Computed values

formula  case  functional  remark  initial-state ⟨EB(defect) − EB(no defect)⟩ for the O 1s level of the same atoms [eV]
InGaZnO₄ (amorphous, low density, 5.53 g/cm³)  10 O atoms (those within 4 Å of the defect) at an O vacancy holding one H (charge -1; as H on metal; the missing O was bonded to 1 In and 2 Ga; nearest metals Ga at 1.6 Å, In at 2.1 Å, Ga at 2.5 Å, Zn at 3.4 Å and In at 3.5 Å)  r2SCAN  not checked against measurements; a learned potential made the glass; metals trap two of the electrons, and in HSE06 such forms are almost never as stable as charge +1; includes a lasting rearrangement of the glass; without the cell's charged background, about 0.2 eV higher per unit of positive charge  -0.29